First-principles data

Within DFT (r2SCAN), Hf2Ni3Cu4 [C2/m] is found to have an absorption of a small sphere in water (400 to 700 nm) of 16 μm²/μm³ and an absorption of a small sphere in water (700 to 1350 nm) of 3.8 μm²/μm³.
Within DFT (r2SCAN), Sr2Ca [I4/mmm] is found to have an absorption of a small sphere in water (400 to 700 nm) of 79 μm²/μm³ and an absorption of a small sphere in water (700 to 1350 nm) of 7.0 μm²/μm³.